Within r2SCAN+U, Mn<sub>2</sub>CuO<sub>6</sub> in P-31m is found to have a shear modulus of 76 GPa and a Young's modulus of 199 GPa.